{"compound": "two-step thermal ALD of PtSi on the Si termination of PtSi(011) (axis convention b < a < c) with the Pt(CH3)2(CO)2 half-cycle followed by the SiH2I2 half-cycle", "system": "doses: 10 Pa for 2 s then 100 Pa for 10 s, with 5 s purges", "method": "a mean-field microkinetic model on r2SCAN+rVV10//rev-vdW-DF2 (worse than guessing on published processes)", "remark": "this model missed its lab check; growth from the precursor alone may be false; the model has no sink for the precursor's carbon, so any that stays limits growth; saturation is unsure, as dense layers rebuild the surface; no growth of PtSi, with solid C favoured; that may be false, as this functional puts deposition too far uphill", "net Pt growth per cycle at 200 °C [atoms/nm²]": 0.00, "net Si growth per cycle at 200 °C [atoms/nm²]": 0.00}